Calculations on AgMgRhF6 (P-31c) with r2SCAN yield a dE_g/dP of -62.1 meV/GPa, a calculated band gap volume deformation potential of 3.25 eV, a calculated derivative of the smallest direct gap with respect to ln V of 3.29 eV and a hydrostatic bulk modulus of 52.3 GPa.
With r2SCAN, we obtain for hexagonal NaLiCO3 (lithium sodium carbonate) (P-6) a dE_g/dP of 99.1 meV/GPa, a calculated band gap volume deformation potential of -5.09 eV, a calculated derivative of the smallest direct gap with respect to ln V of -5.45 eV and a hydrostatic bulk modulus of 51.3 GPa.